Calculated properties

| Formula | Symmetry | Case | experiment | Method | Result |
|---|---|---|---|---|---|
| LiLa2S3 | P-3m1 | - | - | r²SCAN | magnetization M 0.0 μB per atom |
| K2Au3Si4O8 | Pmmm | - | - | r²SCAN | formation energy -2.1 eV per atom |
| δ-uranium(VI) oxide | - | - | density 6.69 g/cm³ (δ, cubic) | r²SCAN | calculated density 6.69 g/cc; cohesion energy 6.72 eV per atom |
| Sc10C4O7 | P-1 | - | - | r²SCAN | computed band gap 0.5 eV |
| Zr12Ni13Si11(111) | Pm | non-spin-polarized | - | r²SCAN | surface energy 2.2 J m-2 |
| Mg4Zn3O7 | C2/m | - | - | HSE | computed band gap 4.1 eV |
| CuVMoO6 | P-1 | - | - | r2SCAN+U+rVV10 | incompressibility 103 GPa |
| ordered Mg0.75Hg0.25Te | P-43m | - | - | r2SCAN+rVV10 | modulus of rigidity (G) 13 GPa; Young's modulus of elasticity 35 GPa |
| ordered Mg0.5Cd0.5Te | I-42d | - | - | HSE06 with spin-orbit coupling where it matters, averaged at 300 K, over all directions | HSE06 mean hole effective mass mh* 0.70 m₀ |
| BiSnNb2S4(0001) | R-3m | - | - | r2SCAN+rVV10 | surface energy 0.2 J m-2 |
| Ba2CaIn2O6(101) | I4/mmm | - | - | r²SCAN | surface energy 0.9 J m-2 |
| MgNi2Si2(001) | I4/mmm | non-spin-polarized | - | r²SCAN | surface energy 1.4 J m-2 |